Calculated properties

formula & case & method & result \\
\hline
first transition state in the aqueous oxidation of the Si-Si bond of SiH(OH)-Si on an edge of a ten-atom cage cut from silicon and capped with H, as on a (100) face (a cluster model of silicon) by ClO⁻ & 3 further explicit waters, etchant at 1 mol/L, multistep oxidation; at this point: Si-O forms & B3LYP-D4/C-PCM & length of the Si–Si bond to the leaving group 2.356 angstrom; imaginary frequency (absolute value) 108 1/cm; d(Si–O) of the forming bond 2.307 angstrom; angle between the incoming and leaving groups at the reaction center 80 degrees \\
the second transition state in the aqueous cleavage of the Si-Si bond of Si(OH)3-SiF3 (a cluster model of silicon) by water & 3 further explicit waters, in pure water, associative path; at this point: Si-Si breaks and H transfer & B3LYP-D4/C-PCM & length of the Si–Si bond to the leaving group 3.120 angstrom; imaginary frequency (absolute value) 70 1/cm \\
transition state in the aqueous cleavage of the Si-Si bond of SiH2(SiH3)-SiH3 (a cluster model of silicon) by water & 4 further explicit waters, in pure water, direct path with no adduct; at this point: Si-O forms, Si-Si breaks and 4 H transfers & B3LYP-D4/C-PCM & length of the Si–Si bond to the leaving group 2.911 angstrom; imaginary frequency (absolute value) 469 1/cm; d(Si–O) of the forming bond 1.752 angstrom; angle between the incoming and leaving groups at the reaction center 175 degrees \\
the third intermediate in the aqueous cleavage of the Si-Si bond of SiF3-Si(SiH3)(GeH3)2 (a cluster model of SiGe) by F⁻ & 3 further explicit waters, etchant at 1 mol/L, associative path; at this point: with the bond broken and a new group on the center & B3LYP-D4/C-PCM & length of the Si–Si bond to the leaving group 4.996 angstrom; new-bond length d(Si–O) 1.674 angstrom; ∠(new ligand–central atom–leaving group) 55 degrees \\